orthorhombic Sn3GeO8 in Immm; rigid-ion Morse (force field); mixing energy relative to SnO2 and GeO2 in the P42/mnm structure 29.19 meV/atom